[Boltzmann transport at a constant relaxation time (r2SCAN's bands fitted to HSE06's, with spin-orbit coupling)] Mg5STe4 (I-4, tetragonal), temperature: 900, bands: hse06, doping: 20: CRTA Seebeck coefficient α at a p-type carrier density of 10²⁰ cm⁻³ and 900 K = 345 μV K⁻¹, conductivity effective mass at a hole concentration of 10²⁰ cm⁻³ and 900 K = 2.22 m0, Fermi surface complexity factor at 900 K for a hole concentration of 10²⁰ cm⁻³ = 1.0, maximum p-type power factor at 900 K (τ = 10 fs) = 27.4 μW/(cm K²), best-axis power factor S²σ at optimal hole doping at 900 K for a relaxation time of 10 fs = 28.1 μW/(cm K²), p-type power factor anisotropy at 900 K (best-axis peak over worst-axis value at the same doping) = 1.1